At the PBEsol level, the niobium titanium vanadium sulfide Nb2TiVS8 in C2/m, no. 12 shows a density of states within about 0.4 eV of the Fermi level of 0.603 states/eV per atom. At the LDA level, PbGe5C2 in P3m1, no. 156 (under an applied pressure of 0.5 GPa) shows a density of states within about 0.4 eV of the Fermi level of 0.198 states/eV per atom. According to r2SCAN, the platinum phosphide Pt3P in I-4, no. 82 has a density of states within about 0.4 eV of the Fermi level of 0.510 states/eV per atom. At the r2SCAN level, HfZr2Ti3N6 in Cm (-1.5% biaxial strain in the (001) plane) shows a density of states within about 0.4 eV of the Fermi level of 0.350 states/eV per atom, an energy relative to the unstrained cell of 9.554 meV/atom and a mean in-plane stress, positive in tension of -9.556 GPa. According to MS2, the molybdenum oxide Mo3O in P-31c, no. 163 (under an applied pressure of 4.5 GPa) has a density of states within about 0.4 eV of the Fermi level of 0.772 states/eV per atom. According to PBEsol, the Au-Cu-Sn compound AuCuSn2 in P-3m1, no. 164 (ε_biax = +3% in the (0001) plane) has a density of states within about 0.4 eV of the Fermi level of 0.354 states/eV per atom, an energy relative to the unstrained cell of 17.21 meV/atom and a mean in-plane stress, positive in tension of 4.517 GPa. According to r2SCAN, ZrNb5CN5 in P4mm, no. 99 has a density of states within about 0.4 eV of the Fermi level of 0.430 states/eV per atom. According to PBE+D3(BJ), NbW2MoS8 in P3m1 (+2% biaxial strain in the (0001) plane, other dimensions held) (remark: doubtful) has a density of states within about 0.4 eV of the Fermi level of 0.190 states/eV per atom.